Calculated properties

Lu_Ru in Ru (ruthenium metal) (1-in-36 replacement) was studied in DFT-HSE06, where its substitution energy equals 0.98 eV.
Po2 Rb3 Se2 Ta1 (Fmm2, no. 42) was studied in DFT-PBEsol, where its formation energy equals -0.79 eV/atom.
Neutral Va_Ca in Ca1 Rh3 Sn2 (P6mm, no. 183) (36-atom supercell) was studied in r2SCAN+SOC, where its density of states within about 0.4 eV of the Fermi level equals 0.537 states/eV per atom.
Within PET-OMat-S (machine-learned potential), B2 Ca1 Pt6 (P6/mmm, no. 191) is found to have a shear modulus (Hill average) of 37.72 GPa, a Young's modulus (Hill average) of 104.8 GPa, an elastic constant C11 of 241.6 GPa, an elastic constant C12 of 113.1 GPa, an elastic constant C13 of 87.74 GPa and an elastic constant C33 of 363.4 GPa.